With r2SCAN+U, we obtain for KNiO(PO4) in Pna21 a density of 3.44 g/cm³, an energy above competing phases of 154 meV/atom and a states at Fermi level of 0.16 per eV per atom. Calculations on TiSn2O4 in P21/c with DFT (r2SCAN) yield a density of 5.24 g/cm³, an energy above competing phases of 43 meV/atom and a cohesive energy of 5.41 eV/atom.